First-principles data

We ran r2SCAN on Ba3ScIn4 in P4/mmm, No. 123 and found that its plasma energy is 3.62 eV, its square root of the mean-square Fermi velocity is 5.06 ×10⁵ m/s, its figure of merit ρ0λ is 21.5 ×10⁻¹⁶ Ω m², its lowest plasma frequency ωp is 2.49 eV, its max. plasma freq. is 4.07 eV and its product of resistivity and electron mean free path along the most favourable axis is 16.9 ×10⁻¹⁶ Ω m². When EuCd(OH)2Cl2 in P3m1, No. 156 is calculated with r2SCAN, the plasma energy is 0.90 eV, the square root of the mean-square Fermi velocity is 1.20 ×10⁵ m/s, the figure of merit ρ0λ is 143 ×10⁻¹⁶ Ω m², the lowest plasma frequency ωp is 0.25 eV, the max. plasma freq. is 1.09 eV and the product of resistivity and electron mean free path along the most favourable axis is 97.4 ×10⁻¹⁶ Ω m². We ran r2SCAN on ScTa2Co9 in R-3m, No. 166 and found that its plasma energy is 2.66 eV, its square root of the mean-square Fermi velocity is 1.83 ×10⁵ m/s, its figure of merit ρ0λ is 15.1 ×10⁻¹⁶ Ω m², its lowest plasma frequency ωp is 2.42 eV, its max. plasma freq. is 2.78 eV and its product of resistivity and electron mean free path along the most favourable axis is 13.8 ×10⁻¹⁶ Ω m². When BaSrNiGa in R3m, No. 160 is calculated with r²SCAN+rVV10, the plasma energy is 3.10 eV, the square root of the mean-square Fermi velocity is 3.22 ×10⁵ m/s, the figure of merit ρ0λ is 18.1 ×10⁻¹⁶ Ω m², the lowest plasma frequency ωp is 1.61 eV, the max. plasma freq. is 3.62 eV and the product of resistivity and electron mean free path along the most favourable axis is 13.9 ×10⁻¹⁶ Ω m². When HfPdGa in P6_3/mmc, No. 194 is calculated with r2SCAN, the plasma energy is 4.08 eV, the square root of the mean-square Fermi velocity is 5.17 ×10⁵ m/s, the figure of merit ρ0λ is 16.5 ×10⁻¹⁶ Ω m², the lowest plasma frequency ωp is 3.74 eV, the max. plasma freq. is 4.69 eV and the product of resistivity and electron mean free path along the most favourable axis is 11.5 ×10⁻¹⁶ Ω m². When Zn13Al3 in Amm2, No. 38 is calculated with r2SCAN, the plasma energy is 8.18 eV, the square root of the mean-square Fermi velocity is 12.1 ×10⁵ m/s, the figure of merit ρ0λ is 9.56 ×10⁻¹⁶ Ω m², the lowest plasma frequency ωp is 6.67 eV, the max. plasma freq. is 9.74 eV and the product of resistivity and electron mean free path along the most favourable axis is 7.41 ×10⁻¹⁶ Ω m². We ran r2SCAN on FeCuAl2 in Fm-3m and found that its plasma energy is 4.73 eV, its square root of the mean-square Fermi velocity is 5.77 ×10⁵ m/s and its figure of merit ρ0λ is 13.2 ×10⁻¹⁶ Ω m². When SrPtSb in P-6m2, No. 187 is calculated with r²SCAN+rVV10, the plasma energy is 4.86 eV, the square root of the mean-square Fermi velocity is 7.39 ×10⁵ m/s, the figure of merit ρ0λ is 16.2 ×10⁻¹⁶ Ω m², the lowest plasma frequency ωp is 3.01 eV, the max. plasma freq. is 5.56 eV and the product of resistivity and electron mean free path along the most favourable axis is 13.5 ×10⁻¹⁶ Ω m². When Sc2Co5Zn5 in Pmmm, No. 47 is calculated with r2SCAN, the plasma energy is 4.04 eV, the square root of the mean-square Fermi velocity is 4.33 ×10⁵ m/s, the figure of merit ρ0λ is 15.2 ×10⁻¹⁶ Ω m², the lowest plasma frequency ωp is 3.02 eV, the max. plasma freq. is 5.20 eV and the product of resistivity and electron mean free path along the most favourable axis is 10.4 ×10⁻¹⁶ Ω m². We ran r2SCAN on Sc2FeIn8 in P4/mmm, No. 123 and found that its plasma energy is 3.18 eV, its square root of the mean-square Fermi velocity is 4.66 ×10⁵ m/s, its figure of merit ρ0λ is 24.9 ×10⁻¹⁶ Ω m², its lowest plasma frequency ωp is 3.05 eV, its max. plasma freq. is 3.43 eV and its product of resistivity and electron mean free path along the most favourable axis is 21.6 ×10⁻¹⁶ Ω m². When Hf2Se3 in C2/c is calculated with r2SCAN, the plasma energy is 4.22 eV, the square root of the mean-square Fermi velocity is 6.12 ×10⁵ m/s, the figure of merit ρ0λ is 18.0 ×10⁻¹⁶ Ω m², the lowest plasma frequency ωp is 2.57 eV, the max. plasma freq. is 5.34 eV and the product of resistivity and electron mean free path along the most favourable axis is 11.6 ×10⁻¹⁶ Ω m². We ran r2SCAN on Ba2Pd6GaAs in R-3m and found that its plasma energy is 0.91 eV, its square root of the mean-square Fermi velocity is 2.35 ×10⁵ m/s, its figure of merit ρ0λ is 175 ×10⁻¹⁶ Ω m², its lowest plasma frequency ωp is 0.76 eV, its max. plasma freq. is 0.98 eV and its product of resistivity and electron mean free path along the most favourable axis is 159 ×10⁻¹⁶ Ω m². We ran r2SCAN on Sr4Ag3Zn in Pmm2 and found that its plasma energy is 3.69 eV, its square root of the mean-square Fermi velocity is 5.41 ×10⁵ m/s, its figure of merit ρ0λ is 21.5 ×10⁻¹⁶ Ω m², its lowest plasma frequency ωp is 3.09 eV, its max. plasma freq. is 4.41 eV and its product of resistivity and electron mean free path along the most favourable axis is 15.7 ×10⁻¹⁶ Ω m². When TiVP in Pnma, No. 62 is calculated with r2SCAN, the plasma energy is 2.76 eV, the square root of the mean-square Fermi velocity is 3.09 ×10⁵ m/s, the figure of merit ρ0λ is 21.2 ×10⁻¹⁶ Ω m², the lowest plasma frequency ωp is 2.49 eV, the max. plasma freq. is 2.92 eV and the product of resistivity and electron mean free path along the most favourable axis is 19.2 ×10⁻¹⁶ Ω m². When LaFeNi3Cu in P-6m2, No. 187 is calculated with r2SCAN, the plasma energy is 4.00 eV, the square root of the mean-square Fermi velocity is 3.80 ×10⁵ m/s, the figure of merit ρ0λ is 12.9 ×10⁻¹⁶ Ω m², the lowest plasma frequency ωp is 3.31 eV, the max. plasma freq. is 5.11 eV and the product of resistivity and electron mean free path along the most favourable axis is 7.95 ×10⁻¹⁶ Ω m². We ran r2SCAN on YZr2N3 in I4/mmm and found that its plasma energy is 6.18 eV, its square root of the mean-square Fermi velocity is 8.57 ×10⁵ m/s, its figure of merit ρ0λ is 11.5 ×10⁻¹⁶ Ω m², its lowest plasma frequency ωp is 5.21 eV, its max. plasma freq. is 6.61 eV and its product of resistivity and electron mean free path along the most favourable axis is 10.2 ×10⁻¹⁶ Ω m².